First-principles data

Within r2SCAN, the (001) surface of Lu2GeO5 (C2/c) is found to have a surface energy per unit area of 1.20 J/m2.

Cd₄Se₃S (Pmn2₁, no. 31) was studied in r²SCAN+rVV10, where its total magnetic moment per atom equals 0.00 Bohr magnetons per atom.